Computed values

Task: estimate the r2SCAN meta-GGA result for the (0001) surface of trigonal Sc$_3$Rh$_2$ (P$\bar{3}$m1, trigonal) (film 11.0 angstroms in thickness).
Answer: avg. NN distance r$_{NN}$ 2.728 Å, film thickness t from the outermost nuclear positions 9.241 Å and minimum interatomic distance 2.708 Å